DFT results

compound  symmetry  case  method  remark  result
orthorhombic Pt3Si  -  p-type transport  r²SCAN + spin-orbit coupling  The undoped crystal's own electrons and holes change the coefficient by 10 μV/K or more up to 10²¹ per cm³ at 300 K, up to 10²¹ at 600 K and up to 10²¹ at 900 K, and the second set's often at heavier doping and lower temperature too. Those values hang on the overlap, and on giving electrons and holes the same relaxation time  Seebeck coefficient at 900 K and a carrier concentration of 1e+18 cm⁻³ 4 μV K⁻¹; Seebeck coefficient at 900 K and a carrier concentration of 1e+19 cm⁻³ 4 μV K⁻¹; Seebeck coefficient at 900 K and a carrier concentration of 1e+20 cm⁻³ 6 μV K⁻¹; Seebeck coefficient at 900 K and a carrier concentration of 1e+21 cm⁻³ 18 μV K⁻¹
barium magnesium tin antimonide BaMgSnSb2  No. 36  p-type transport  HSE06 + spin-orbit coupling  -  Seebeck coefficient at 900 K and a carrier concentration of 1e+18 cm⁻³ -15 μV K⁻¹; Seebeck coefficient at 900 K and a carrier concentration of 1e+19 cm⁻³ -15 μV K⁻¹; Seebeck coefficient at 900 K and a carrier concentration of 1e+20 cm⁻³ -10 μV K⁻¹; Seebeck coefficient at 900 K and a carrier concentration of 1e+21 cm⁻³ 31 μV K⁻¹
rubidium platinum selenide RbPt2Se3  No. 166  conduction-band electrons  r²SCAN + spin-orbit coupling  The undoped crystal's own electrons and holes change the coefficient by 10 μV/K or more up to 10¹⁸ per cm³ at 900 K, and the second set's often at heavier doping and lower temperature too. Those values hang on the gap, and on giving electrons and holes the same relaxation time. r2SCAN usually makes a gap too narrow. HSE06 gives these bands a gap of 1.53 eV  Seebeck coefficient at 900 K and a carrier concentration of 1e+18 cm⁻³ -554 μV K⁻¹; Seebeck coefficient at 900 K and a carrier concentration of 1e+19 cm⁻³ -435 μV K⁻¹; Seebeck coefficient at 900 K and a carrier concentration of 1e+20 cm⁻³ -244 μV K⁻¹; Seebeck coefficient at 900 K and a carrier concentration of 1e+21 cm⁻³ -85 μV K⁻¹
Ba6TeSe3S2  No. 12  p-type transport  HSE06 + spin-orbit coupling  -  Seebeck coefficient at 900 K and a carrier concentration of 1e+18 cm⁻³ 613 μV K⁻¹; Seebeck coefficient at 900 K and a carrier concentration of 1e+19 cm⁻³ 416 μV K⁻¹; Seebeck coefficient at 900 K and a carrier concentration of 1e+20 cm⁻³ 226 μV K⁻¹; Seebeck coefficient at 900 K and a carrier concentration of 1e+21 cm⁻³ 89 μV K⁻¹
barium strontium telluride BaSrTe4  No. 125  p-type transport  r²SCAN + spin-orbit coupling  The undoped crystal's own electrons and holes change the coefficient by 10 μV/K or more up to 10¹⁸ per cm³ at 600 K and up to 10¹⁹ at 900 K, and the second set's often at heavier doping and lower temperature too. Those values hang on the gap, and on giving electrons and holes the same relaxation time. r2SCAN usually makes a gap too narrow. HSE06 gives these bands a gap of 0.94 eV  Seebeck coefficient at 900 K and a carrier concentration of 1e+18 cm⁻³ 29 μV K⁻¹; Seebeck coefficient at 900 K and a carrier concentration of 1e+19 cm⁻³ 266 μV K⁻¹; Seebeck coefficient at 900 K and a carrier concentration of 1e+20 cm⁻³ 179 μV K⁻¹; Seebeck coefficient at 900 K and a carrier concentration of 1e+21 cm⁻³ 63 μV K⁻¹
LuNbO4 (lutetium niobate)  No. 12  conduction-band electrons  HSE06 + spin-orbit coupling  -  Seebeck coefficient at 900 K and a carrier concentration of 1e+18 cm⁻³ -675 μV K⁻¹; Seebeck coefficient at 900 K and a carrier concentration of 1e+19 cm⁻³ -477 μV K⁻¹; Seebeck coefficient at 900 K and a carrier concentration of 1e+20 cm⁻³ -281 μV K⁻¹; Seebeck coefficient at 900 K and a carrier concentration of 1e+21 cm⁻³ -104 μV K⁻¹
cesium potassium rhodium fluoride Cs2KRhF6  No. 225  conduction-band electrons  r²SCAN + spin-orbit coupling  -  Seebeck coefficient at 900 K and a carrier concentration of 1e+18 cm⁻³ -816 μV K⁻¹; Seebeck coefficient at 900 K and a carrier concentration of 1e+19 cm⁻³ -618 μV K⁻¹; Seebeck coefficient at 900 K and a carrier concentration of 1e+20 cm⁻³ -419 μV K⁻¹; Seebeck coefficient at 900 K and a carrier concentration of 1e+21 cm⁻³ -219 μV K⁻¹
AgAlSeS  No. 24  p-type transport  HSE06 + spin-orbit coupling  -  Seebeck coefficient at 900 K and a carrier concentration of 1e+18 cm⁻³ 808 μV K⁻¹; Seebeck coefficient at 900 K and a carrier concentration of 1e+19 cm⁻³ 610 μV K⁻¹; Seebeck coefficient at 900 K and a carrier concentration of 1e+20 cm⁻³ 412 μV K⁻¹; Seebeck coefficient at 900 K and a carrier concentration of 1e+21 cm⁻³ 218 μV K⁻¹
silver cadmium tin sulfide Ag2CdSnS4  No. 6  conduction-band electrons  r²SCAN + spin-orbit coupling  The undoped crystal's own electrons and holes change the coefficient by 10 μV/K or more up to 10¹⁹ per cm³ at 300 K, up to 10¹⁹ at 600 K and up to 10²⁰ at 900 K, and the second set's often at heavier doping and lower temperature too. Those values hang on the gap, and on giving electrons and holes the same relaxation time. r2SCAN can close a real gap. HSE06 gives these bands a gap of 0.41 eV  Seebeck coefficient at 900 K and a carrier concentration of 1e+18 cm⁻³ -52 μV K⁻¹; Seebeck coefficient at 900 K and a carrier concentration of 1e+19 cm⁻³ -60 μV K⁻¹; Seebeck coefficient at 900 K and a carrier concentration of 1e+20 cm⁻³ -104 μV K⁻¹
Si(PO4)(OH)  C2/c  electrons  r²SCAN + spin-orbit coupling  -  Seebeck coefficient at 900 K and a carrier concentration of 1e+18 cm⁻³ -542 μV K⁻¹; Seebeck coefficient at 900 K and a carrier concentration of 1e+19 cm⁻³ -346 μV K⁻¹; Seebeck coefficient at 900 K and a carrier concentration of 1e+20 cm⁻³ -162 μV K⁻¹
C2H4N8O2Rb2  No. 14  conduction-band electrons  HSE06 + spin-orbit coupling  The electrons are so heavy that they may hop rather than move in bands, which the calculation assumes  Seebeck coefficient at 900 K and a carrier concentration of 1e+18 cm⁻³ -759 μV K⁻¹; Seebeck coefficient at 900 K and a carrier concentration of 1e+19 cm⁻³ -560 μV K⁻¹; Seebeck coefficient at 900 K and a carrier concentration of 1e+20 cm⁻³ -362 μV K⁻¹; Seebeck coefficient at 900 K and a carrier concentration of 1e+21 cm⁻³ -157 μV K⁻¹
sodium rhenium oxide Na5ReO6  No. 12  conduction-band electrons  r²SCAN + spin-orbit coupling  -  Seebeck coefficient at 900 K and a carrier concentration of 1e+18 cm⁻³ -794 μV K⁻¹; Seebeck coefficient at 900 K and a carrier concentration of 1e+19 cm⁻³ -595 μV K⁻¹; Seebeck coefficient at 900 K and a carrier concentration of 1e+20 cm⁻³ -397 μV K⁻¹; Seebeck coefficient at 900 K and a carrier concentration of 1e+21 cm⁻³ -199 μV K⁻¹
orthorhombic ZnSiN2  Pna21  holes  r²SCAN + spin-orbit coupling  -  Seebeck coefficient at 900 K and a carrier concentration of 1e+18 cm⁻³ 824 μV K⁻¹; Seebeck coefficient at 900 K and a carrier concentration of 1e+19 cm⁻³ 626 μV K⁻¹; Seebeck coefficient at 900 K and a carrier concentration of 1e+20 cm⁻³ 428 μV K⁻¹; Seebeck coefficient at 900 K and a carrier concentration of 1e+21 cm⁻³ 232 μV K⁻¹
barium strontium tin sulfide Ba2SrSnS4  No. 74  p-type transport  r²SCAN + spin-orbit coupling  -  Seebeck coefficient at 900 K and a carrier concentration of 1e+18 cm⁻³ 757 μV K⁻¹; Seebeck coefficient at 900 K and a carrier concentration of 1e+19 cm⁻³ 559 μV K⁻¹; Seebeck coefficient at 900 K and a carrier concentration of 1e+20 cm⁻³ 361 μV K⁻¹; Seebeck coefficient at 900 K and a carrier concentration of 1e+21 cm⁻³ 163 μV K⁻¹
yttrium aluminum carbide YAlC  No. 63  conduction-band electrons  r²SCAN + spin-orbit coupling  The undoped crystal's own electrons and holes change the coefficient by 10 μV/K or more up to 10²¹ per cm³ at 300 K, up to 10²¹ at 600 K and up to 10²¹ at 900 K, and the second set's often at heavier doping and lower temperature too. Those values hang on the overlap, and on giving electrons and holes the same relaxation time. r2SCAN can close a real gap. HSE06 gives these bands no gap  Seebeck coefficient at 900 K and a carrier concentration of 1e+18 cm⁻³ -17 μV K⁻¹; Seebeck coefficient at 900 K and a carrier concentration of 1e+19 cm⁻³ -17 μV K⁻¹; Seebeck coefficient at 900 K and a carrier concentration of 1e+20 cm⁻³ -18 μV K⁻¹; Seebeck coefficient at 900 K and a carrier concentration of 1e+21 cm⁻³ -18 μV K⁻¹
chalcopyrite lithium indium diselenide  -  p-type transport  HSE06 + spin-orbit coupling  -  Seebeck coefficient at 900 K and a carrier concentration of 1e+18 cm⁻³ 700 μV K⁻¹; Seebeck coefficient at 900 K and a carrier concentration of 1e+19 cm⁻³ 502 μV K⁻¹; Seebeck coefficient at 900 K and a carrier concentration of 1e+20 cm⁻³ 308 μV K⁻¹; Seebeck coefficient at 900 K and a carrier concentration of 1e+21 cm⁻³ 138 μV K⁻¹